Computed values

| compound | case | theory | remark | basal-plane static dielectric constant at fixed strain | static dielectric constant along c at fixed strain |
|---|---|---|---|---|---|
| Ca-Nb co-doped wurtzite GaN with 25% Ca and 12.5% Nb on the cation sites | no applied stress, one SQS realization with cell contents Ga30Ca12Nb6N48 | GGA-PBEsol | not checked against measurements | 13.22 | 15.89 |
| Zr-substituted wurtzite ZnO (cation-site fraction 4.17%) with compensating cation vacancies (cation-site fraction 4.17%) | no applied stress, one SQS realization with cell contents Zn44Zr2O48 | r²SCAN | not checked against measurements | 9.15 | 10.96 |
| Be-Zr co-doped wurtzite GaN with 4.17% Be and 4.17% Zr on the cation sites | no applied stress, one SQS realization with cell contents Ga44Be2Zr2N48 | r²SCAN | not checked against measurements | 10.01 | 11.26 |
| wurtzite ZnO with Ca on 25% of the cation sites | (0001) film at +2% biaxial strain, one quasi-random Zn36Ca12O48 cell | LDA | not checked against measurements | 8.95 | 11.43 |
| wurtzite AlN with Mg and Hf substituting for 25% and 25% of all cations, respectively, and successively filling neighboring (0001) planes | unstrained Al24Mg12Hf12N48 supercell | r²SCAN | - | 9.43 | 10.40 |
| Be-Hf co-doped wurtzite GaN with 4.17% Be and 4.17% Hf on the cation sites | no applied stress, one SQS realization with cell contents Ga44Be2Hf2N48 | LDA | not checked against measurements | 9.97 | 11.13 |
| Mg-W co-doped wurtzite GaN with 12.5% Mg and 4.17% W on the cation sites | no applied stress, one SQS realization with cell contents Ga40Mg6W2N48 | LDA | not checked against measurements | 10.65 | 12.41 |
| Ca-Ti co-doped wurtzite GaN with 8.33% Ca and 8.33% Ti on the cation sites | (0001) film, biaxial strain ε = 0%, one quasi-random cation arrangement in a Ga40Ca4Ti4N48 cell | GGA-PBEsol | not checked against measurements | 11.37 | 13.94 |
| wurtzite GaN with Lu on 33.3% of the cation sites | (0001) film at +2% biaxial strain, one quasi-random Ga32Lu16N48 cell | r²SCAN+rVV10 | not checked against measurements | 10.99 | 14.48 |